Simulation summary

Crystal, Case, Method, Minimum Ta–Ir separation [Å], q_Bader(Ta solute) [e], Normal expansion relative to the clean grain boundary [Å]
fcc Ir Σ7(321)[-111] symmetric tilt GB with Ta solute, "solute in place of Ir, solute density per area 1.21 nm⁻²", r2SCAN meta-GGA, 2.65, 1.79, 0.02